Ca2InNi2 (space group Immm) by BEEF-vdW -> average volume per atom 22 A^3/atom
LaPt5 (space group Cmmm, No. 65) by HSE06 hybrid DFT -> DOS within ~0.4 eV of EF 0.524 states/eV per atom
Pb6SSe5 (space group C2/m, No. 12), +1% (100) biaxial strain, out-of-plane dimension fixed by HSE06 hybrid DFT -> lowest zone-centre optic mode frequency (negative when imaginary) -33.24 cm-1
ScRhSe (space group F-43m, No. 216), at the lattice parameters of ScRhTe by MS2 -> calculated VBM–CBM gap 0.0 eV
GeBi2Te4 (space group R-3m, No. 166), uniaxial [1-100] strain of -0.75% by vdW-DF3-opt1 -> calculated smallest direct gap 0.657 eV; vs observed: unstrained GeBi2Te4 (R-3m): band gap = 0.18 eV
NaAgS (space group Cmme) by MACE-MPA-0 (machine-learned potential) -> arithmetic mean of the Voigt and Reuss shear moduli 8.43 GPa, Young's modulus E in the Hill approximation 23.07 GPa, isotropic Poisson ratio (VRH) 0.368, vL (polycrystal) 3.344 km/s, vt (polycrystal) 1.529 km/s, ΘD (elastic) 175.5 K
BaZnPH (space group P3m1, No. 156) by RPA@r²SCAN -> heat of formation -0.8 eV atom⁻¹
ZrNi2P2 (space group I4/mmm, No. 139), +1% (100) biaxial strain, out-of-plane dimension fixed by DFT (PBEsol) -> DOS within ~0.2 eV of EF 0.412 states/eV per atom, strain energy 3.568 meV atom⁻¹, average in-plane stress (tensile positive) 4.208 GPa